First-principles data

Calculations on a C atom (in CO; bonded to O, and to N and Si of the surface) of reacted CO (inserted into a surface Si-N bond) on amorphous Si3N4 slab terminated by NH2 (4.3 nm⁻²) and NH (4.3 nm⁻²) (coverage 0.86 per nm²) with HSE06 ΔSCF on r2SCAN+rVV10 geometries (remark: its lab check passed, but had no case like this; one small patch, and a learned potential made the glass; the surface is metastable, as it has a lower form; other products may be lower; less sure, as electrons probably drifted into a level that the hole pulls down) yield a C 1s BE (vs. E_vac of the adsorbate-free surface, one-point calibration to experiment) of 290.80 eV.
Calculations on the reaction PCl2(NCO)(g) + e⁻ → PCl2(g) + NCO⁺(g) + 2e⁻ with ωB97M-V//ωB97X-D3(BJ) (remark: not checked against measurements) yield a thermodynamic threshold energy at 0 K of 15.26 eV.
Calculations on the reaction SiH2OCH(CH2N(CH3)2)(CH3)* → dmap* + SiH2* on Ni/Si-terminated NiSi(010) (axes b < a < c) (dmap: 1-dimethylamino-2-propoxide) with RPBE//rev-vdW-DF2 (remark: not checked against measurements) yield a reaction energy for separately adsorbed reactants and products of -0.84 eV.
Calculations on a C atom (in CH3; bonded to 3 H, and to 3 Ru of the surface) of reacted ZnMe2 (split into CH3Zn (on Ru) and CH3 (on Ru)) on pristine Ru(0001) (coverage 0.99 per nm²) with RPBE ΔSCF on r2SCAN+rVV10 geometries (remark: not checked against measurements; other products may be lower) yield a core-level C 1s binding-energy shift (relative to C bonded to 3 H and Zn in gaseous ZnMe2, after adding the adsorbate-free surface's work function) of -0.52 eV.
With scalar-relativistic r2SCAN, we obtain for a neutral Si atom interacting with a neutral Bi atom in vacuum (lowest electronic state found) a HOMO level at 0.25 Å separation of -2.73 eV, a HOMO level at 0.3 Å separation of -2.16 eV, a HOMO level at 0.35 Å separation of -2.17 eV, a HOMO level at 0.4 Å separation of -1.99 eV, a HOMO level at 0.45 Å separation of -2.73 eV and a HOMO level at 0.5 Å separation of -3.16 eV.
With DFT (r2SCAN), we obtain for substitutional Pd (PdW) in cubic W (Im-3m, No. 229) a point-defect relaxation volume from a 216-site supercell calculation of -0.6 Å³, a shortest defect–W distance of 2.78 Å and a Bader charge on the Pd point-defect atom of -0.77 e.
Calculations on the reaction CHCCH* → CHC* + CH* on Si-terminated PtSi(011) (axes b < a < c) with harmonic transition-state theory on optB88-vdW//rev-vdW-DF2 (remark: the same calculation in rev-vdW-DF2 missed its lab check on barriers) yield a 200 °C forward rate constant, log10(k/s⁻¹) of -17.3, a 300 °C forward rate constant, log10(k/s⁻¹) of -11.8 and a 400 °C forward rate constant, log10(k/s⁻¹) of -7.9.
With DFT (r2SCAN), we obtain for diffusion of the Si vacancy along the coincidence interface of tetragonal MoSi2(110) with β-Si3N4(0001) (matched at 3:1 surface cells, rotated by 29.9°, Si3N4 strained by 3.1% and 2.8%) (remark: this method missed its lab check; an idealized interface) a ΔEm ([-111]) of 1.30 eV, a migration energy barrier for the in-plane direction perpendicular to [-111] of 1.30 eV, an excess migration barrier over bulk for the easiest direction of 0.72 eV and a migration barrier in the easiest direction minus the bulk's, plus the segregation energy of -0.05 eV.